Compound; Symmetry; Theory; Result
MgNiP2O7; C2; r2SCAN+U; "Ni 3d orbital occupancy per atom 8.2; band center ε_3d − E_VBM of occupied Ni states -2.14 eV; P 3p orbital occupancy per atom 1.1; band center ε_3p − E_VBM of occupied P states -5.69 eV; O 2p orbital occupancy per atom 5.1; band center ε_2p − E_VBM of occupied O states -3.12 eV"
Co2ZrGa; P63/mmc; r²SCAN; "Ga 4p orbital occupancy per atom 2.6; barycentre of the filled part of the Ga 4p band referenced to the Fermi energy -2.96 eV"
CsRbGeO₃; C2/m, #12; r²SCAN; "Ge 4p orbital occupancy per atom 1.0; band center ε_4p − E_VBM of occupied Ge states -3.06 eV; O 2p orbital occupancy per atom 5.1; band center ε_2p − E_VBM of occupied O states -1.42 eV"
C₂₀H₁₄CuO₁₀; P1̄, #2; r2SCAN+rVV10; "Cu 3d orbital occupancy per atom 9.2; band center ε_3d − E_VBM of occupied Cu states -1.96 eV; H 1s orbital occupancy per atom 0.6; band center ε_1s − E_VBM of occupied H states -6.52 eV; C 2p orbital occupancy per atom 2.5; band center ε_2p − E_VBM of occupied C states -5.49 eV"
LaNiGa₂; R3̄m, #166; r²SCAN; "Ga 4s orbital occupancy per atom 1.1; barycentre of the filled part of the Ga 4s band referenced to the Fermi energy -6.35 eV; Ga 4p orbital occupancy per atom 2.2; barycentre of the filled part of the Ga 4p band referenced to the Fermi energy -2.62 eV"
La₂RhAgBi₄; P4̄m2, #115; r2SCAN+rVV10; "La 5d orbital occupancy per atom 2.2; La 4f orbital occupancy per atom 0.2; barycentre of the filled part of the La 4f band referenced to the Fermi energy -1.53 eV; Rh 4d orbital occupancy per atom 8.5; barycentre of the filled part of the Rh 4d band referenced to the Fermi energy -1.86 eV; Ag 4d orbital occupancy per atom 9.8"
MnFePtAl; F-43m; r²SCAN; "Mn 3d orbital occupancy per atom 5.6; barycentre of the filled part of the Mn 3d band referenced to the Fermi energy -2.78 eV; Fe 3d orbital occupancy per atom 6.9; barycentre of the filled part of the Fe 3d band referenced to the Fermi energy -2.04 eV; Pt 5d orbital occupancy per atom 9.0; barycentre of the filled part of the Pt 5d band referenced to the Fermi energy -4.31 eV"
Ti₄AuZnN₂; P6̄m2, #187; r²SCAN; "Ti 3d orbital occupancy per atom 2.8; barycentre of the filled part of the Ti 3d band referenced to the Fermi energy -2.44 eV; Au 5d orbital occupancy per atom 9.6; barycentre of the filled part of the Au 5d band referenced to the Fermi energy -4.91 eV; Zn 3d orbital occupancy per atom 9.9; barycentre of the filled part of the Zn 3d band referenced to the Fermi energy -6.94 eV"
Mg₂ZnGa; P4/mmm, #123; r²SCAN; "Zn 3d orbital occupancy per atom 10; barycentre of the filled part of the Zn 3d band referenced to the Fermi energy -7.69 eV; Ga 4s orbital occupancy per atom 1.7; barycentre of the filled part of the Ga 4s band referenced to the Fermi energy -6.12 eV; Ga 4p orbital occupancy per atom 3.1; barycentre of the filled part of the Ga 4p band referenced to the Fermi energy -3.05 eV"
C₁₃H₁₀N₂O₄; Pc, #7; r2SCAN+rVV10; "C 2p orbital occupancy per atom 2.7; band center ε_2p − E_VBM of occupied C states -5.09 eV; H 1s orbital occupancy per atom 0.6; band center ε_1s − E_VBM of occupied H states -6.30 eV; O 2p orbital occupancy per atom 4.5; band center ε_2p − E_VBM of occupied O states -4.22 eV"
La₂ScPt₄Ga₃; P4̄m2, #115; r²SCAN; "Pt 5d orbital occupancy per atom 8.9; barycentre of the filled part of the Pt 5d band referenced to the Fermi energy -3.74 eV; Ga 4s orbital occupancy per atom 1.2; barycentre of the filled part of the Ga 4s band referenced to the Fermi energy -6.94 eV; Ga 4p orbital occupancy per atom 2.3; barycentre of the filled part of the Ga 4p band referenced to the Fermi energy -3.14 eV"
Zr₂V₃Co; R3̄m, #166; r²SCAN; "Zr 4d orbital occupancy per atom 3.2; barycentre of the filled part of the Zr 4d band referenced to the Fermi energy -1.59 eV; V 3d orbital occupancy per atom 3.9; barycentre of the filled part of the V 3d band referenced to the Fermi energy -1.37 eV; Co 3d orbital occupancy per atom 7.8; barycentre of the filled part of the Co 3d band referenced to the Fermi energy -2.07 eV"